First-principles data

With r2SCAN+D3(BJ), we obtain for a neutral bismuth antisite on the tellurium site (Bi_Te) in rhombohedral Sr3Bi2S4Te2 (space group #166) (33-atom cell, chemical potentials of the pure elements) a formation enthalpy of 1.44 eV.
Calculations on lithium replacing aluminum (Li_Al) in purple plague (AuAl2) (site fraction 1/32) with PET-MAD-S 1.6 (machine-learned potential) yield a ΔE_sub of 0.28 eV.
Calculations on monoclinic zirconium cobalt germanide Zr2CoGe (space group #11) with hybrid DFT (HSE06) yield a calculated VBM–CBM gap of 0.00 eV.
With vdW-DF3-opt2, we obtain for cubic intermetallic CaMgScIn (space group #216) an electronic DOS in a window of about ±0.4 eV centered on the Fermi energy of 0.710 states/eV per atom.